- cubic Y2O3 (space group Ia-3), Bi on Y's site, charge -1, spin 1/2, on the Y site with 6 O at a mean 2.28 Å, about C3 symmetry, nucleus: Bi with 6 O at 2.37 to 2.61 Å, part of the defect and with the most spin: PBEsol on HSE06 geometries (remark: this charge is never the stable one; the isotropic part lacks core polarization) ²⁰⁹Bi isotropic hyperfine parameter a -919 MHz, anisotropic ²⁰⁹Bi hyperfine constant b (A∥ = a + 2b) 536 MHz